Computed values

gaseous GeH(NH2) (name: amidohydridogermanium) was studied in ωB97M-V//ωB97X-D3(BJ), where its Ge 4p share of the extra electron's orbital in the relaxed anion equals 88 %, its N 2p share of the extra electron's orbital in the relaxed anion equals 8 % and its root-mean-square radius of the extra electron's orbital in the relaxed anion equals 2.2 Å.